First-principles data

Formula, System, Method, Length of the breaking Al-I bond in the transition state [Å], "Rigid-slab imaginary frequency at the first-order saddle point, given as a positive number [cm⁻¹]", Total net Bader charge of the adsorbed species in the TS geometry [e], ZPE difference between transition state and initial state [eV]
AlBr2I(ads) → AlBr2(ads) + I(ads) on Al-terminated Al3Ta(110), -, rev-vdW-DF2, 4.92, 18, -1.10, 0.00
AlHI(ads) → AlH(ads) + I(ads) on Al-terminated γ-TiAl(110), -, rev-vdW-DF2, 3.22, 28, -0.74, -0.03
Al(Me-amd)I2* → Al(Me-amd)I* + I* on the Al/Co-terminated CoAl(110) surface, "Me-amd: N,N'-dimethylacetamidinate", rev-vdW-DF2, 3.46, 10, 0.21, -0.01